Li3GdP2 (P-3m1, No. 164) / r2SCAN with spin–orbit coupling / magnetocrystalline anisotropy coefficient: -0.62 MJ/m³ / anisotropy energy E_ani: -0.38 meV per magnetic atom
FePt2Zn (I4/mmm, No. 139) / r²SCAN / iron electric field gradient (Vzz): -0.10 ×10²¹ V/m² / platinum electric field gradient (Vzz): 10.0 ×10²¹ V/m² / ηQ(Pt): 0.00
NiAu4 (C2/m, No. 12) / r²SCAN / formation energy relative to the convex hull: 61 meV per atom / cohesive energy of the solid: 3.61 eV atom⁻¹ / total density of states (TDOS) at EF: 0.39 per eV per atom / bare Sommerfeld coefficient: 4.65 mJ/(mol K²) / density: 17.28 g cm⁻³
In2Se3-tet on SiH / r2SCAN+rVV10 with HSE06 band edges (remark: this method failed a lab check: barrier for holes) / VBO (bottom layer − the top layer): -0.070 eV
K3ErSi3O8(OH)2 (Pnma), H vacancy, in the growth that favours it most / r2SCAN with HSE06 band edges / E_form at the VBM (q = +1): 0.33 eV
AgAuIn (P4/nmm, No. 129) / r²SCAN / gold electric field gradient (Vzz): -12.6 ×10²¹ V/m² / ηQ(Au): 0.00 / magnitude of the Au quadrupole coupling constant: 167 MHz / highest NQR transition frequency for Au: 83.3 MHz
CuAu-ordered GaAlN2 (P-4m2), interstitial N / r2SCAN with HSE06 band edges (remark: further charges may be stable) / ZPL position for hole capture by a center of charge 0: 2.10 eV / lattice relaxation energy for hole capture by the 0 charge state: 1.17 eV / average phonon energy ⟨ħω⟩ for hole trapping at a defect of charge 0: 83 meV / lower bound to the Huang-Rhys S factor for hole capture at a centre in charge state 0: 14.1 / classical energy barrier for hole capture by multiphonon emission at charge 0: 0.18 eV / photoluminescence peak energy for radiative recombination of a valence-band hole with the defect in charge state 0: 0.92 eV
Ba5Ga2N4 (Cmce) / r2SCAN+rVV10 / computed bandgap: 0.00 eV
TaNiRuPt (Pmmm) / r²SCAN / ηQ(Ta): 0.43
Pb(111) on MgWO4(010) (wolframite structure) / r2SCAN+rVV10 / interlayer distance at the interface: 2.94 Å
V2CoPt (P4/mmm, No. 123) / r²SCAN (remark: With all its spins parallel, the crystal lies 21 meV per spin above this order in r2SCAN, which is far less than in the model. So its spins don't follow the model, and none of these values can be relied on) / Weiss temperature θW: -165 K
Cu2(PO4)F (C2/c, No. 15), at T = 300 K / r²SCAN / 4ph percentage of the scattering rate of heat-carrying modes: 22
Ba2Ga6O11 (Pnnm), interstitial Ga, in the growth that favours it most / r2SCAN with HSE06 band edges / E_form at the VBM (q = +1): -0.93 eV
Y2HfIr4Ga3 (P-4m2) / r²SCAN / ηQ(Y): 0.12 / hafnium electric field gradient (Vzz): 5.31 ×10²¹ V/m² / magnitude of the Hf quadrupole coupling constant: 433 MHz / highest NQR transition frequency for Hf: 92.7 MHz
Co-Fe-Zr-B metallic glass (7 at.% Fe, 7 at.% Zr and 5 at.% B, balance Co) / r²SCAN (remark: a learned potential made the glass; the density missed its lab check) / mean coordination by solid-angle shells: 12.420 / mean bond length by solid-angle shells: 2.54 Å
ZnSeO4·H2O (C2/c, No. 15), at T = 300 K / r²SCAN / κL ∥ a (within one 100 nm grain): 2.9 W/m-K / intragrain lattice thermal conductivity along b for a grain size of 100 nm: 2.4 W/m-K / κL ∥ c (within one 100 nm grain): 2.3 W/m-K
CaNi4Ir (Cmmm, No. 65) / r²SCAN / magnitude of the Ir quadrupole coupling constant: 357 MHz / highest NQR transition frequency for Ir: 188 MHz
Co5Si (P4/mmm) / r2SCAN with spin–orbit coupling / mL(Si) with spins along the c direction: -0.002 μB / orbital moment per Si atom (M ∥ a): -0.003 μB
a-ZrO2, substitutional chromium impurity at the zirconium site, averaged over sites / HSE06 (remark: this method missed its lab check; a learned potential made the glass) / Et − EV, vertical transition -1 → 0: 0.60 eV / energy separation from the vertical -1 → 0 level up to the conduction band edge: 4.61 eV / Et − EV, vertical transition -1 → -2: 5.11 eV / energy separation from the vertical -1 → -2 level up to the conduction band edge: 0.07 eV / Et − EV, vertical transition -2 → -1: 2.28 eV / energy separation from the vertical -2 → -1 level up to the conduction band edge: 2.93 eV
Ba2AlGe (P21/m, No. 11) / r²SCAN / enthalpy of formation: -0.50 eV atom⁻¹
CaSiN2 (Pbca), interstitial Si, in the growth that favours it most / r2SCAN with HSE06 band edges / E_form at the VBM (q = +3): -0.36 eV / E_form at the VBM (q = +2): 0.51 eV
FeTa2S6 (Cm, No. 8), electrons in the conduction band / HSE06 with spin–orbit coupling / Seebeck coefficient S at T = 600 K and doping concentration 1e+18 cm⁻³: -794 μV/K / Seebeck coefficient S at T = 600 K and doping concentration 1e+19 cm⁻³: -596 μV/K / Seebeck coefficient S at T = 600 K and doping concentration 1e+20 cm⁻³: -398 μV/K / Seebeck coefficient S at T = 600 K and doping concentration 1e+21 cm⁻³: -208 μV/K
CuAuSe3S (P21/m) / r²SCAN / magnitude of the Au quadrupole coupling constant: 298 MHz / highest NQR transition frequency for Au: 149 MHz
RhPt2Au (R-3m) / r²SCAN / magnitude of the Au quadrupole coupling constant: 24.1 MHz / highest NQR transition frequency for Au: 12.1 MHz